First-principles data

[transition-state theory on HSE06-D3(BJ)//r2SCAN+rVV10] amorphous SiO2 with 4.1 OH per nm², carrying the product of O-H* + Mo(PhEt)2 → O-Mo(PhEt)(PhEt·H)*, reaction Mo(PhEt)(PhEt·H)* + H2 → Mo(PhEt·H)(H2)* + PhEt (with the co-reactant's H-H bond parted), at a gas pressure of 10 Pa, in a 1.45 nm² simulation cell (remark: not checked against measurements; a lower path may exist; a structure isn't fully relaxed; one patch of a glass that a learned potential made; the adsorbed product is no minimum; the precursor's own reaction is doubtful; the slab has a lower form; with estimated vibrations): log10 of net reaction events per site per second at 150 °C, disregarding competing reactions = -16.8, log10 of net reaction events per site per second at 250 °C, disregarding competing reactions = -12.1, log10 of net reaction events per site per second at 350 °C, disregarding competing reactions = -8.9, log10 of net reaction events per site per second at 450 °C, disregarding competing reactions = -6.7
[transition-state theory on rev-vdW-DF2//r2SCAN+rVV10] pristine Mo(110), reaction [C5H4N]* + Hf(NMe2)4 → NMe2* + [C5H4N]Hf(NMe2)3* (Hf(NMe2)4 = tetrakis(dimethylamido)hafnium) at a full inhibitor layer of pyridine (bound by pyridine → C5H4N* + ½ H2; 4.6 per nm²), at a gas pressure of 10 Pa, in a 1.54 nm² simulation cell (remark: not checked against measurements; a structure isn't fully relaxed; from a constrained structure, not a true saddle; the final products' energy is unknown; with estimated vibrations): log10 of net reaction events per site per second at 150 °C, disregarding competing reactions = -43.1, log10 of net reaction events per site per second at 250 °C, disregarding competing reactions = -36.1, log10 of net reaction events per site per second at 350 °C, disregarding competing reactions = -31.3
[transition-state theory on rev-vdW-DF2//r2SCAN+rVV10] pristine Cu(111), reaction MoCl5 → MoCl4* + Cl* at a full inhibitor layer of butanethiol (bound by BuSH → C4H9S* + ½ H2; 6.1 per nm²), less one molecule per cell,, at a gas pressure of 10 Pa, in a 1.48 nm² simulation cell (remark: not checked against measurements; each molecule is taken to wait as the bound ion; from a constrained structure, not a true saddle; includes a rearrangement of the surface; the adsorbed precursor is ionized, so this holds only at about one per cell; the inhibitors move aside, over an unknown barrier; the product can fall back, so it assumes a further step that takes 1 s; the top may be a constrained point on the way into the layer; with estimated vibrations): log10 of net reaction events per site per second at 250 °C, disregarding competing reactions = -1.1, log10 of net reaction events per site per second at 400 °C, disregarding competing reactions = -3.8, log10 of net reaction events per site per second at 550 °C, disregarding competing reactions = -5.6
[transition-state theory on rev-vdW-DF2//r2SCAN+rVV10] hydroxylated monoclinic ZrO2(-111), with 4.5 bridging OH per nm², reaction aniline → NHPh* + H* (by N-H scission), 1.33 nm² cell, gas at 10 Pa (remark: this method missed its lab check on sticking probabilities; includes a rearrangement of the surface; the product can fall back, so it assumes a further step that takes 1 s; with estimated vibrations): log10 of net reaction events per site per second at 150 °C, disregarding competing reactions = -9.6, log10 of net reaction events per site per second at 250 °C, disregarding competing reactions = -8.3, log10 of net reaction events per site per second at 350 °C, disregarding competing reactions = -9.1, log10 of net reaction events per site per second at 450 °C, disregarding competing reactions = -9.8
[transition-state theory on r2SCAN+rVV10] OH-terminated amorphous Al2O3 (7.2 OH nm⁻²), reaction O-[C4H12NSi]* + WCl5 → O-WCl4* + [C4H12NSi]Cl at a full inhibitor layer of bis(dimethylamino)dimethylsilane (bound by SiMe2(NMe2)2 + H* → SiC4H12N* + C2H7N; 1.8 per nm²), less one molecule per cell,, at a gas pressure of 10 Pa, in a 1.11 nm² simulation cell (remark: not checked against measurements; an unconfirmed saddle; one patch of a glass that a learned potential made; other bonds change too; the slab has a lower form; with estimated vibrations): log10 of net reaction events per site per second at 250 °C, disregarding competing reactions = 3.1, log10 of net reaction events per site per second at 400 °C, disregarding competing reactions = 3.9, log10 of net reaction events per site per second at 550 °C, disregarding competing reactions = 3.4
[transition-state theory on HSE06-D3(BJ)//r2SCAN+rVV10] amorphous Si3N4, surface groups: 4.3 NH2/nm² + 4.3 NH/nm², reaction Si(OH)(OtBu)3 → C12H27O4Si* + H* (by O-H scission, opening one of the surface's Si-N bonds; Si(OH)(OtBu)3 = tris(tert-butoxy)(hydroxy)silane), at a gas pressure of 10 Pa, in a 1.16 nm² simulation cell (remark: r2SCAN+rVV10 missed its lab check on sticking probabilities; a lower path may exist; crowded by its periodic images; its edge-sharing tetrahedra may be unusually reactive; one patch of a glass that a learned potential made; the product can fall back, so it assumes a further step that takes 1 s; the slab has a lower form): log10 of net reaction events per site per second at 150 °C, disregarding competing reactions = 1.1, log10 of net reaction events per site per second at 250 °C, disregarding competing reactions = 1.0, log10 of net reaction events per site per second at 350 °C, disregarding competing reactions = -1.7, log10 of net reaction events per site per second at 450 °C, disregarding competing reactions = -3.7
[transition-state theory on r2SCAN+rVV10] pristine Ru(0001), reaction [CH3O3S]* + Hf(NMe2)4 → NMe2* + [CH3O3S]Hf(NMe2)3* (Hf(NMe2)4 = tetrakis(dimethylamido)hafnium) at a full inhibitor layer of methanesulfonic acid (bound by MeSO3H → CH3SO3* + ½ H2; 5.7 per nm²), less one molecule per cell,, at a gas pressure of 10 Pa, in a 1.57 nm² simulation cell (remark: not checked against measurements; a chelated product may be lower; with estimated vibrations): log10 of net reaction events per site per second at 150 °C, disregarding competing reactions = -16.4, log10 of net reaction events per site per second at 250 °C, disregarding competing reactions = -14.5, log10 of net reaction events per site per second at 350 °C, disregarding competing reactions = -13.2
[transition-state theory on rev-vdW-DF2//r2SCAN+rVV10] model native oxide of Cu: Cu2O(100), bridging OH coverage 5.6 per nm², reaction Ru(tmm)(CO)3 → Ru(tmm)(CO)2* + CO (Ru(tmm)(CO)3 = tricarbonyl(trimethylenemethane)ruthenium) at a full inhibitor layer of 3-hexyne (bound by hexyne + H* → C6H11*; 2.8 per nm²), less one molecule per cell,, at a gas pressure of 10 Pa, in a 1.43 nm² simulation cell (remark: not checked against measurements; with estimated vibrations): log10 of net reaction events per site per second at 150 °C, disregarding competing reactions = -18.4, log10 of net reaction events per site per second at 250 °C, disregarding competing reactions = -15.2, log10 of net reaction events per site per second at 350 °C, disregarding competing reactions = -13.1
[transition-state theory on optB88-vdW//r2SCAN+rVV10] bare TiN(100) slab, reaction [C2H5O]* + MoO2Cl2 → Cl* + [C2H5O]MoO2Cl at a full inhibitor layer of ethanol (bound by EtOH → C2H5O* + ½ H2; 6.7 per nm²), at a gas pressure of 10 Pa, in a 1.78 nm² simulation cell (remark: not checked against measurements; its electronic state is in doubt; the adsorbed precursor is ionized, so this holds only at about one per cell; with estimated vibrations): log10 of net reaction events per site per second at 250 °C, disregarding competing reactions = -12.3, log10 of net reaction events per site per second at 400 °C, disregarding competing reactions = -10.0, log10 of net reaction events per site per second at 550 °C, disregarding competing reactions = -8.5
[transition-state theory on rev-vdW-DF2//r2SCAN+rVV10] pristine W(110), reaction [C4H7O]* + HfI4 → I* + [C4H7O]HfI3* at a full inhibitor layer of butanal (bound by butanal → C4H7O* + ½ H2; 4.0 per nm²), at a gas pressure of 10 Pa, in a 1.48 nm² simulation cell (remark: not checked against measurements; a product has no bond to the surface, and might desorb; from a constrained structure, not a true saddle; the product can fall back, so it assumes a further step that takes 1 s; the top may be a constrained point on the way into the layer; with estimated vibrations): log10 of net reaction events per site per second at 150 °C, disregarding competing reactions = -7.5, log10 of net reaction events per site per second at 250 °C, disregarding competing reactions = -8.8, log10 of net reaction events per site per second at 350 °C, disregarding competing reactions = -9.7
[transition-state theory on rev-vdW-DF2//r2SCAN+rVV10] OH-terminated amorphous HfO2 (6.7 OH nm⁻²), reaction O-H* + HfI4 → O-HfI3* + HI at a full inhibitor layer of aniline (bound by aniline + OH* → C6H6N* + H2O; 4.2 per nm²), at a gas pressure of 10 Pa, in a 1.19 nm² simulation cell (remark: not checked against measurements; a higher saddle may lie on the way; one patch of a glass that a learned potential made; other bonds change too; with estimated vibrations): log10 of net reaction events per site per second at 150 °C, disregarding competing reactions = -29.5, log10 of net reaction events per site per second at 250 °C, disregarding competing reactions = -24.3, log10 of net reaction events per site per second at 350 °C, disregarding competing reactions = -20.7
[transition-state theory on HSE06-D3(BJ)//r2SCAN+rVV10] OH-terminated amorphous Ta2O5 (4.7 OH nm⁻²), reaction O-[C3H9Si]* + Hf(NMe2)4 → O-Hf(NMe2)3* + [C3H9Si]NMe2 (Hf(NMe2)4 = tetrakis(dimethylamido)hafnium) at a full inhibitor layer of (dimethylamino)trimethylsilane (bound by SiMe3(NMe2) + H* → SiC3H9* + C2H7N; 3.9 per nm²), less one molecule per cell,, at a gas pressure of 10 Pa, in a 1.27 nm² simulation cell (remark: not checked against measurements; from a constrained structure, not a true saddle; one patch of a glass that a learned potential made; the slab has a lower form; with estimated vibrations): log10 of net reaction events per site per second at 150 °C, disregarding competing reactions = -24.2, log10 of net reaction events per site per second at 250 °C, disregarding competing reactions = -20.7, log10 of net reaction events per site per second at 350 °C, disregarding competing reactions = -18.2
[transition-state theory on HSE06-D3(BJ)//r2SCAN+rVV10] Mo native oxide, modeled as a-MoO3 with 4.1 OH/nm², reaction O-H* + Ru(dmpd)2 → O-Ru(dmpd)* + Hdmpd (Ru(dmpd)2 = bis(2,4-dimethylpentadienyl)ruthenium), at a gas pressure of 10 Pa, in a 1.46 nm² simulation cell (remark: r2SCAN+rVV10 missed its lab check on sticking probabilities; a structure isn't fully relaxed; an upper limit; from a constrained structure, not a true saddle; includes a surface proton's move; its electronic state is in doubt; one patch of a glass that a learned potential made; with estimated vibrations): log10 of net reaction events per site per second at 150 °C, disregarding competing reactions = -10.0, log10 of net reaction events per site per second at 250 °C, disregarding competing reactions = -9.1, log10 of net reaction events per site per second at 350 °C, disregarding competing reactions = -8.4, log10 of net reaction events per site per second at 450 °C, disregarding competing reactions = -7.9